Computed values

| compound | space group | case | theory | remark | net spin moment of the cell [μB] | largest spin moment on one atom [μB] |
|---|---|---|---|---|---|---|
| chalcopyrite AgGaSe2 | I-42d | Ir substituting for Ag, 1 in 8 | r2SCAN | doubtful: the moment doesn't fit the electron count, so bands are partly filled on this k-mesh | 1.259 | 0.710 |